Calculated properties

Within r2SCAN+rVV10, Zr2Te3F2 (P-1) is found to have an energy of formation of -2.08 eV/atom.
monoclinic CsSr$_{4}$YAs$_{4}$ (Cm, monoclinic) (spin-restricted) was studied in r²SCAN, where its density equals 4.05 g/cm³ and its cohesive energy equals 3.56 eV/atom.
Within r²SCAN, InTi4N5 (R-3m) is found to have a density of 5.69 g/cm³, an energy above competing phases of 112 meV/atom, a cohesive energy of 6.00 eV/atom and a states at Fermi level of 0.15 per eV per atom.
ReBe2 (P6/mmm) was studied in r²SCAN, where its net moment equals 0.00 μB/atom.
monoclinic B$_{4}$N$_{4}$Se$_{3}$ (P2, monoclinic) was studied in r²SCAN, where its density equals 3.03 g/cm³, its energy above competing phases equals 14 meV/atom and its cohesive energy equals 5.67 eV/atom.
monoclinic BaNi$_{2}$TiO$_{6}$ (C2/m, monoclinic) was studied in r2SCAN+U, where its energy of formation equals -2.17 eV/atom.
Ge5RuO12 (Cmmm) was studied in r²SCAN, where its bulk modulus equals 254 GPa.
trigonal InTa$_{2}$N$_{2}$ (P3m1, trigonal) was studied in r²SCAN, where its net moment equals 0.10 μB/atom.
cubic Lu$_{2}$BeO$_{4}$ (Fd-3m, cubic) was studied in r²SCAN, where its energy of formation equals -3.16 eV/atom.
Within r2SCAN+rVV10, orthorhombic IrTaNbO$_{7}$ (Pna2$_{1}$, orthorhombic) is found to have a calculated band gap of 0.24 eV.
monoclinic HfSbSiSe$_{6}$ (P2$_{1}$/c, monoclinic) (spin-restricted) was studied in r2SCAN+rVV10, where its energy of formation equals -0.74 eV/atom.
LaGa3O3 (P1) was studied in r²SCAN, where its energy of formation equals -2.05 eV/atom.
Within r2SCAN+DMFT at 600 K with a fixed double counting, cubic Co$_{6}$RhPt (Fm-3m, cubic) (double counting: fixed, bands: r2scan, kelvin: 600) is found to have a magnetic ions' share of the states at the poorer edge of the gap by DMFT, taken as 0 if there is no gap or a wide band sets it of 0.00 %.
Within r²SCAN, InRhTiO5 (P21/c) is found to have a volume of 11.1 Å³/atom.
Within r²SCAN, trigonal MgBeSiC$_{2}$ (P3m1, trigonal) is found to have a bulk modulus of 167 GPa.
Within r²SCAN, orthorhombic Ti$_{3}$CrC (Cmcm, orthorhombic) is found to have a density of 4.82 g/cm³, an energy above competing phases of 133 meV/atom, a cohesive energy of 5.35 eV/atom and a states at Fermi level of 0.70 per eV per atom.